DFT results

Task: estimate the LAK on r²SCAN geometries result for an In atom (bonded to 6 O; 3.48 Å from the defect) at interstitial H (charge -1; as a hydroxyl; nearest metals Ga at 2.6 Å, Ga at 2.6 Å, In at 2.6 Å, Ga at 2.6 Å and In at 2.7 Å) in amorphous phase of In-Ga-Zn-O with 3:2:1 cation stoichiometry (remark: such values missed their lab check, which had only other elements; a learned potential made the glass; it may ionize in a larger cell; metals trap two of the electrons, and in HSE06 such forms are almost never as stable as charge +1).
Answer: quadrupole coupling C_Q of ¹¹⁵In 150 MHz

Task: estimate the r²SCAN ΔSCF on r²SCAN+rVV10 geometries result for a C atom (bonded to H and 2 C, and to Ir of the surface; C-C 1.44 to 1.48 Å, C-surface Ir 2.21 Å) of intact adsorbed (1,3-cyclohexadiene)(methylcyclopentadienyl)iridium on uncovered (111) face of iridium (coverage 0.98 per nm²) (remark: not checked against measurements; partly dissociated, with a bond stretched by over 18%).
Answer: core-level C 1s binding-energy shift (relative to C bonded to H, 2 C and Ir in gaseous Ir(MeCp)(chd), 1.42, 1.43 and 2.27 Å from its heavy neighbours, after adding the adsorbate-free surface's work function) -0.34 eV, initial-state part of the C 1s shift (relative to C bonded to H, 2 C and Ir in gaseous Ir(MeCp)(chd), 1.42, 1.43 and 2.27 Å from its heavy neighbours, after adding the adsorbate-free surface's work function) 2.03 eV and final-state (screening) part of the C 1s shift (relative to C bonded to H, 2 C and Ir in gaseous Ir(MeCp)(chd), 1.42, 1.43 and 2.27 Å from its heavy neighbours, after adding the adsorbate-free surface's work function) -2.37 eV

Q: What does DFT-PBEsol give for N diffusion along the coincidence interface of Cu(111) with Ta-terminated trigonal Ta2N(0001) (matched at 13:9 surface cells, rotated by 13.9°, Ta2N strained by -1.2% and -1.2%) (remark: the same calculation in r2SCAN missed its lab check; an idealized interface)?
A: The energy of the substitutional N above the most stable state of N there is 0.39 eV.

Q: What does r²SCAN ΔSCF on r²SCAN+rVV10 geometries give for a surface Co atom (bonded to H and 9 Co, and to C of the adsorbate; 0.1 Å above the adsorbate-free surface's top heavy atom) beside intact adsorbed AlMe2Cl on uncovered (0001) face of cobalt (coverage 1.19 per nm²) (remark: its lab check passed, but had no case like this; partly dissociated, with a bond stretched by over 18%; at best metastable, as a reacted form is lower; about the mean of a spin-split line)?
A: The core-level Co 2p3/2 binding-energy shift (relative to the substrate's own line) is -0.07 eV, the initial-state part of the Co 2p3/2 shift (relative to the substrate's own line) is -0.15 eV and the final-state (screening) part of the Co 2p3/2 shift (relative to the substrate's own line) is 0.08 eV.

Task: estimate the r²SCAN with semicore states result for an O atom (bonded to 1 Ga and 2 Zn at 1.81 to 1.95 Å) in gallium zinc oxide (amorphous, 2 Ga per 1 Zn) (defect-free, quenched sample 7) (remark: such values missed their lab check; a learned potential made the glass; the sign means little, as η is near 1).
Answer: quadrupole coupling C_Q of ¹⁷O -3.91 MHz

Task: estimate the HISS result for Pb incorporated on the Zr sublattice in monoclinic ZrO2 (P21/c, #14) (net spin 1 μB at charge +1 and 0 μB at charge 0) (remark: the host itself traps this carrier about as well; this method missed its lab check).
Answer: transition level above valence band (+1/0) 0.79 eV and transition level below conduction band (+1/0) 5.34 eV

Task: estimate the PBEsol on r²SCAN geometries result for Ir incorporated on the Al sublattice in AuAl2 (Fm-3m, #225) (remark: not checked against measurements).
Answer: solution energy (against bulk Ir and bulk Al) 1.70 eV

Q: What does DFT-HSE06 give for Li incorporated on the Ga sublattice adjacent to Zn incorporated on the Ga sublattice in monoclinic Ga2O3 (charge 0, spin 1/2, on the Ga site with 4 O at a mean 1.84 Å and the Ga site with 4 O at a mean 1.84 Å, about C1 symmetry, nucleus: Ga with 6 O at 1.96 to 2.09 Å, 3.28 Å from the atom with the most spin) (remark: the isotropic part lacks core polarization)?
A: The principal ⁶⁹Ga hyperfine value (smallest in size) is -29.7 MHz, the principal ⁶⁹Ga hyperfine value (middle in size) is -30.0 MHz and the principal ⁶⁹Ga hyperfine value (largest in size) is -30.7 MHz.

Task: estimate the PBEsol ΔSCF on r²SCAN+rVV10 geometries result for a C atom (in C9H24HfN3; bonded to 3 H and N; C-N 1.45 Å) of the adsorbed product of the step N-H* + Hf(NEtMe)4 → N-Hf(NEtMe)3* + HNEtMe on NH2- and NH-covered beta-phase Si3N4(0001) (6.0 and 6.0 per nm², respectively) (coverage 0.67 per nm²) (remark: not checked against measurements; the product may have lower forms).
Answer: core-level C 1s binding-energy shift (relative to C bonded to 3 H and N in gaseous Hf(NEtMe)4, a mean over 4 such atoms) -1.30 eV

Task: estimate the r²SCAN+rVV10 with HSE06 band edges result for Pd incorporated on the Bi sublattice in BiSbTe3 (P2/m, #10) (an ordered alloy) (remark: an unsure finite-size correction; this method missed its lab check on levels).
Answer: zero phonon line (hole capture at charge -3) 0.34 eV

Task: estimate the DFT-PBEsol result for the band of the bend of OH bonded to Si (mixed with the Si-O stretch of OH bonded to Si; one mode per cell) at the reacting site before the step O-Hf(OMe)3* + H2S → O-Hf(OMe)2(SH)* + MeOH (earlier: Hf(OMe)4 monomer binds at O-H and loses OMe as MeOH) on (101) surface of α-cristobalite SiO2 with 4.9 Q³ silanols/nm² (1.6 nm² cell) (remark: not checked against measurements; rough, from few k-points).
Answer: infrared intensity (per cell, summed over both in-plane directions) 170 km/mol

Q: What does ωB97M-V/C-PCM//B3LYP-D4 give for wet-etch cleavage of the Ge–O bond of Ge(GeH3)(OH)2–OGeH3 (Ge native-oxide cluster model) by HCl(aq) (3 further explicit waters, etchant at 1 mol/L, its parts already together, associative path) (remark: this method missed its lab check)?
A: The Gibbs energy of the reactant complex relative to the separated reactants (25 °C) is 8.7 kJ/mol, the Gibbs energy of the first transition state relative to the separated reactants (Ge-Cl forms and H transfer, 25 °C) is 13.6 kJ/mol, the Gibbs energy of the intermediate relative to the separated reactants (adduct, 25 °C) is 0.4 kJ/mol, the Gibbs energy of the second transition state relative to the separated reactants (Ge-O breaks, 25 °C) is 10.7 kJ/mol and the Gibbs energy of the product complex relative to the separated reactants (25 °C) is 5.7 kJ/mol.